HSE predicts that a hydrogen–nitrogen defect pair (Hᵢ–Nᵢ) in m-hafnium dioxide (charge -1, spin 1/2, about C1 symmetry, nucleus: H with 1 N at 1.01 Å and 2 Hf at 2.45 to 2.51 Å, part of the defect, 1.01 Å from the atom with the most spin) (remark: this charge is never the stable one) has a ¹H A-tensor principal component of least magnitude of 5.36 MHz, a middle principal ¹H HFC value by magnitude of -41.9 MHz and a largest-magnitude principal value of the ¹H hyperfine tensor of -73.9 MHz.